According to r²SCAN+rVV10, the (100) surface of SbAs (P213) has a surface energy of 0.43 J/m². According to DFT (r2SCAN), a (10-11)-oriented surface of rhombohedral CaY7Ag2Si6As4 (R3m) has a surface energy of 1.17 J/m². According to DFT (r2SCAN), a (11-21)-oriented surface of epsilon-TiO has a surface energy of 2.09 J/m². At the DFT (r2SCAN) level, the (015) surface of CaCdO2 (Pnma) (remark: perhaps lowered by a distortion) shows a surface energy of 1.09 J/m². According to r²SCAN+rVV10, a (0001)-oriented surface of rhombohedral Sb7Te (R-3m) has a surface energy of 0.34 J/m². According to r²SCAN+rVV10, the (210) surface of SiAs4Se8 (F-43m) (remark: perhaps lowered by a distortion) has a surface energy of 0.29 J/m². According to r²SCAN+rVV10, the (310) surface of InCl (I-42m) has a surface energy of 0.27 J/m². According to r²SCAN+rVV10, a (110)-oriented surface of triclinic LiMg2Hg2AlS6 (P1) has a surface energy of 0.52 J/m². According to DFT (r2SCAN), a (01-13)-oriented surface of trigonal AlTaN2 (P3m1) has a surface energy of 2.09 J/m². At the r²SCAN+rVV10 level, a (021)-oriented surface of orthorhombic Li2Ca9Sn3O4 (Cmmm) shows a surface energy of 0.96 J/m². According to DFT (r2SCAN), a (100)-oriented surface of tetragonal Na7Li (P4/mmm) has a surface energy of 0.25 J/m². According to DFT (r2SCAN), a (210)-oriented surface of cubic Ta3NbNi2 (Fd-3m) (spin polarisation off) has a surface energy of 2.55 J/m².